We ran r²SCAN+D3(BJ)-ATM on Cd2Zr3O8 (space group C2/m) and found that its one-third of the trace of the high-frequency dielectric tensor is 4.153 and its long-wavelength refractive index n<sub>∞</sub> averaged over polarisation directions is 2.038.
When Mn<sub>2</sub>RhIn (space group F-43m) is calculated with r2SCAN (remark: not the ground state; without LO-TO splitting), the highest optical phonon frequency at Γ is 232 1/cm.
We ran PET-OMAD-S (machine-learned potential) on chalcopyrite MgSiAs<sub>2</sub> (space group I-42d) and found that its compression modulus is 60 GPa.
When CrNiSe2 (space group P-31m) is calculated with PBEsol (remark: not the ground state), the N(E) within ~0.4 eV of E<sub>F</sub> is 0.714 states/eV per atom, the degree of spin polarisation around E<sub>F</sub> is 16.02 %, the polycrystalline shear modulus in the Voigt-Reuss-Hill approximation is 28.27 GPa, the VRH Young's modulus is 77.40 GPa, the elastic stiffness constant C<sub>11</sub> is 132.5 GPa and the elastic stiffness constant C<sub>12</sub> is 80.53 GPa.
We ran SevenNet-0 (machine-learned potential) on Hf<sub>3</sub>TaNi<sub>2</sub> (space group Fmm2) and found that its polycrystalline shear modulus in the Voigt-Reuss-Hill approximation is 26.16 GPa, its VRH Young's modulus is 74.23 GPa, its Poisson's ratio (Voigt–Reuss–Hill average) is 0.419, its v<sub>L</sub> (polycrystal) is 3.744 km s⁻¹, its transverse wave speed c<sub>T</sub> in a polycrystalline solid is 1.400 km s⁻¹ and its Debye temperature Θ<sub>D</sub> from the average sound velocity is 182.9 K.
We ran PET-OMat-S (machine-learned potential) on RhBiSe (space group P2<sub>1</sub>3) (at p = 10 GPa) and found that its softest optical mode frequency at q = 0 (negative if unstable) is 71.69 1/cm.
When MoZn<sub>4</sub> (space group Im-3m) is calculated with r2SCAN, the calculated E<sub>g</sub> is 0.0 eV.
We ran HSE06 on Mg<sub>2</sub>As<sub>2</sub>S<sub>4</sub>BrCl (space group Cm) and found that its heat of formation is -0.9 eV per atom.
We ran optB88-vdW on CuAuCdGeTe<sub>4</sub> (space group I-4) and found that its mean atomic volume is 32 Å3/atom.
We ran r²SCAN+rVV10 on Hf<sub>2</sub>InN (space group R3m) and found that its N(E) within ~0.2 eV of E<sub>F</sub> is 0.351 states/eV per atom and its average v<sub>F</sub> is 5.110 10⁵ m/s.
When AgZrZn<sub>2</sub> (space group P4/mmm) is calculated with r2SCAN, the heat of formation is -0.2 eV per atom.
When Au<sub>4</sub>Ca<sub>4</sub>BiSb<sub>3</sub> (space group P-43m) is calculated with vdW-DF-cx, the mean atomic volume is 26 Å3/atom.